formula  space group  case  method  remark  substitution energy [eV]
Mn2FeGaC  P2/m  carbon-site boron, 1/6 substitution  PBEsol  doubtful: it relaxed to a cell whose proportions differ from the given one's by over 8%  0.63
Zr3SSe5  P3m1  Sn substituting for Zr (site 1 of 3), 1 in 12  optB86b-vdW  doubtful: it includes the strain energy of another functional's geometry  3.73
tetragonal perovskite barium titanium oxide  -  barium-site scandium, 1/8 substitution  AM05  doubtful: it includes the strain energy of another functional's geometry  0.54
TaVGe  P-62m  vanadium-site chromium, 1/9 substitution  SevenNet-l3i5 (machine-learned potential)  -  0.22
Sc3Au2Ga4  C2/m  gallium-site silicon (next to 1 Au and 2 Ga), 1/16 substitution  BEEF-vdW  doubtful: it includes the strain energy of another functional's geometry  0.26
PbSe2  I4/mcm  Au substituting for Pb, 1 in 8  PET-OMat-S (machine-learned potential)  -  1.69
Mg2Mo3O8  P63mc  In substituting for Mg (6-fold site), 1 in 4  PBEsol  doubtful: a label or description may not fit the structure that was computed  3.01
Mg3La4Ge  P4/mmm  magnesium-site lead (14-fold site), 1/12 substitution  LDA  doubtful: it includes the strain energy of another functional's geometry  -1.19